Simulation summary

compound, case, functional, remark, result
a free-standing (110) film of 6 cation layers cut from tetragonal (P42/nmc) ZrO2, "indexed on a 3.6 × 3.6 × 5.2 Å cell, with 1 HF taken up on each face per 26 Å² cell", r2SCAN+rVV10, not checked against measurements; it may have no barrier to the lower form; sensitive to the arrangement of H; only metastable, "absolute value of the vacuum-level discontinuity across the film 0.01 eV; ΔIP vs. bare film (bulk VBM reference, mean of both surfaces) -0.04 eV"
free-standing (100) slab of polar orthorhombic (Pca21) HfO2 with 6 cation layers, "bulk P along [001], H2O surface density of 1 per 25 Å² on each of the two faces", r2SCAN+rVV10, not checked against measurements; sensitive to the arrangement of H, "absolute value of the vacuum-level discontinuity across the film 0.00 eV; ΔIP vs. bare film (bulk VBM reference, mean of both surfaces) -0.81 eV"
free-standing (010) slab of polar orthorhombic (Pca21) Hf0.5Zr0.5O2 with 8 cation layers, "polar axis along c, alternating Hf and Zr planes, 2 H2O adsorbed per 27 Å² surface cell on each side", PBEsol on r2SCAN+rVV10 geometries, not checked against measurements; sensitive to the arrangement of H, absolute value of the vacuum-level discontinuity across the film 0.00 eV
freestanding anatase (I41/amd) TiO2 (112) slab with 6 cation layers, "1 HF(ads) per side per cell, cell area 29 Å²", LDA on r2SCAN+rVV10 geometries, not checked against measurements; sensitive to the arrangement of H, absolute value of the vacuum-level discontinuity across the film 0.01 eV